Calculated properties

At the optB88-vdW//rev-vdW-DF2 level, BH2 on Rh(111) with 1.3 hfac nm⁻² preadsorbed (1.57 nm² cell, hfac: hexafluoroacetylacetonate) (remark: the same calculation in rev-vdW-DF2 missed its lab check on clean surfaces; the clean surface's cell may differ in width) shows a change in adsorption energy from the clean surface (positive if weaker) of 0.00 eV. According to r2SCAN+rVV10, aniline adsorbed on bare α-Al2O3(1-102) (molecular adsorption, coverage 0.82 nm⁻²) has an adsorption energy (negative if bound) of -1.97 eV. At the r2SCAN with semicore states level, an In atom (bonded to 6 O at 2.07 to 2.33 Å) in amorphous InGaO_x (In/Ga = 1/1) (pristine structure from quench run 7) (remark: such values missed their lab check, which had only other elements; a learned potential made the glass) shows a quadrupole coupling C_Q of ¹¹⁵In of 148 MHz. At the RPBE//r2SCAN+rVV10 level, the reaction O-H* + InI3 → O-InI2* + HI (first ligand exchange) on hydroxylated (111) surface of bixbyite-type In2O3, bearing 3.4 bridging OH groups per square nanometre (in-plane supercell area 1.78 nm²) (remark: r2SCAN+rVV10 missed its lab check on barriers; a barrierless path may exist; a lower path may exist; no saddle was found) shows an activation barrier (from the adsorbed state) of 1.52 eV. According to r2SCAN meta-GGA, the recoil ejection of H from the surface of pristine Si(100) in the p(2×2) buckled-dimer reconstruction after an uptake of 0.8 HCl nm⁻² (outward normal impulse on the hydrogen atom, bound to 1 surface silicon atom and recessed 0.49 Å from the highest atom, 1.18 nm² simulation cell at 0 K) (remark: this method missed its lab check on differences between elements' cohesive energies) has a frozen-atom removal energy (to take neutral H far away with every atom frozen) of 3.48 eV. According to ωB97M(2) with measured sublimation enthalpies, the reaction NiCp2(g) + 5 N2H4(g) → Ni(s) + 10 HCN(g) + 10 H2(g) (remark: the same calculation in ωB97M-V missed its lab check) has a reaction enthalpy at 298 K of 6.45 eV. At the r2SCAN with HSE06 band edges level, interstitial Ni in rhombohedral BaTiO3 (R3m) (remark: a lower state may be missing; less sure for a partly filled d or f shell; the host's gap is unsure) shows a transition level above valence band (+4/+3) of 0.53 eV, a transition level below conduction band (+4/+3) of 3.43 eV, a transition level above valence band (+3/+2) of 1.01 eV, a transition level below conduction band (+3/+2) of 2.95 eV, a transition level above valence band (+2/+1) of 2.84 eV and a transition level below conduction band (+2/+1) of 1.12 eV. At the PBEsol on r2SCAN geometries level, K on Ti's site in TiSi2 (Fddd) (remark: not checked against measurements) shows a solution energy (against bulk K and bulk Ti) of 7.52 eV. According to G0W0@ωB97X-D3(BJ)//ωB97X-D3(BJ), gaseous IrOCl2 (name: dichlorooxoiridium) (remark: not checked against measurements) has a binding energy of occupied level 13 (counted from the highest, with levels of like energy grouped) of 16.0 eV, a binding energy of occupied level 14 (counted from the highest, with levels of like energy grouped) of 16.2 eV, a binding energy of occupied level 15 (counted from the highest, with levels of like energy grouped) of 16.5 eV, a binding energy of occupied level 16 (counted from the highest, with levels of like energy grouped) of 25.7 eV, a binding energy of occupied level 17 (counted from the highest, with levels of like energy grouped) of 30.1 eV and a binding energy of occupied level 18 (counted from the highest, with levels of like energy grouped) of 31.0 eV. At the HSE06 hybrid DFT level, W incorporated on the Hf sublattice paired with Si incorporated on the Hf sublattice in HfZrO4 (Pc) (polar orthorhombic phase, Hf and Zr in alternate (001) planes, charge 0, spin 1, about C1 symmetry, nucleus: W with 7 O at 1.97 to 2.37 Å, part of the defect and with the most spin) shows a net spin on the atom (in its Voronoi cell) of 1.498 electrons, a net s spin on the atom (in its PAW sphere) of 0.073 electrons, a net p spin on the atom (in its PAW sphere) of 0.005 electrons, a net d spin on the atom (in its PAW sphere) of 1.442 electrons and a net f spin on the atom (in its PAW sphere) of 0.001 electrons. According to r2SCAN ΔSCF on r2SCAN+rVV10 geometries, an O atom (bonded to C; 3.0 Å above the adsorbate-free surface's top heavy atom; one of 3 alike) of intact adsorbed Mo(CO)6 on clean m-HfO2(001) (surface concentration Γ = 0.95 nm⁻²) (remark: not checked against measurements; the surface is metastable, as it has a lower form; a bond of the surface opens) has a core-level O 1s binding-energy shift (relative to O bonded to C in gaseous hexacarbonylmolybdenum) of -1.40 eV, an initial-state part of the O 1s shift (relative to O bonded to C in gaseous hexacarbonylmolybdenum) of -0.46 eV and a final-state (screening) part of the O 1s shift (relative to O bonded to C in gaseous hexacarbonylmolybdenum) of -0.94 eV. At the HSE06 hybrid DFT level, H at an interstitial site paired with B incorporated on the In sublattice in InP (charge 0, spin 1/2, about C3v symmetry, nucleus: In with 4 P at 2.56 to 2.57 Å, 10.76 Å from the atom with the most spin, mean of 3 alike) (remark: this charge is never the stable one; the isotropic part lacks core polarization) shows an isotropic ¹¹⁵In hyperfine coupling a of 6.83 MHz and an axial ¹¹⁵In hyperfine coupling b (A∥ = a + 2b) of 0.31 MHz.